Calculated properties

* Pb2GeSiTe8 (C2/m): PBEsol DOS within ~0.4 eV of EF 0.379 states/eV per atom